Simulation summary

DFT-r2SCAN gives intermetallic MnAu$_{2}$Zn$_{5}$ (I4/mmm, No. 139) an EFG V$_{zz}$ (Au) of 6.48 ×10²¹ V/m² and a (V$_{xx}$ − V$_{yy}$)/V$_{zz}$ at the Au site of 0.00.